DFT results

According to GGA-PBEsol, tetragonal Al1 Ga1 N5 Sc3 (I4mm, tetragonal) (same cell size and shape as Sc3InAlN5) has a calculated E_g (direct) of 0.358 eV.
At the r2SCAN meta-GGA level, tetragonal Cd1 Se4 Sn1 Zn1 (I-4, tetragonal) shows an average electron effective mass of 0.15 m0.
At the r2SCAN meta-GGA level, tetragonal Ga1 In3 Sb4 (I-42m, tetragonal) shows an atomic volume of 33.5 Å3/atom.
According to r2SCAN meta-GGA, tetragonal Ga2 La1 Ni2 (I4/mmm, tetragonal) (remark: without LO-TO splitting) has a highest Γ-point phonon frequency of 244 cm^-1.
At the r2SCAN+rVV10 level, SrGaP (P4/nmm) shows an atomic volume of 26.8 Å3/atom.
At the DFT-LDA level, FeNiSi2 (P4/mmm) shows a calculated E_g of 0.00 eV.
According to HSE06 hybrid DFT, AuInSn2 (P4mm) has an electronic DOS in a window of about ±0.2 eV centered on the Fermi energy of 0.346 states/eV per atom, an average electron speed at the Fermi level of 8.919 10⁵ m/s, an elastic stiffness coefficient c11 of 62.76 GPa, an elastic stiffness coefficient c12 of 68.00 GPa, an elastic stiffness coefficient c13 of 51.40 GPa and an elastic stiffness coefficient c33 of 64.05 GPa.
According to HSE06 hybrid DFT, monoclinic Au1 Cs2 H6 Sc1 (Cm, monoclinic) (remark: without LO-TO splitting) has a highest Γ-point phonon frequency of 1945 cm^-1.